When the Sc-Ir-Pt compound Sc4IrPt2 (R-3m) is calculated with r2SCAN, the interband contribution to ε2 at 0.5 eV is 13, the interband contribution to ε2 at 0.75 eV is 21, the interband contribution to ε2 at 1 eV is 29, the interband contribution to ε2 at 1.25 eV is 33, the interband contribution to ε2 at 1.5 eV is 27 and the interband contribution to ε2 at 2 eV is 18.
When ZrTeSe (P3m1) is calculated with r²SCAN+rVV10, the interband contribution to ε2 at 3 eV is 4.3 and the interband contribution to ε2 at 5 eV is 11.